First-principles data

crystal	system	theory	remark	Bader charge of Hf (with the core hole, counting its charge) [e]
bare monoclinic HfO2(001)	surface Hf atom (bonded to 4 O, and to 2 C of the adsorbate; 0.8 Å below the adsorbate-free surface's top heavy atom) beside intact adsorbed RuCp2, coverage 0.95 per nm²	r2SCAN on r2SCAN+rVV10 geometries	the surface is metastable, as it has a lower form; a bond of the surface opens; less sure, as electrons probably drifted into a level that the hole pulls down	2.60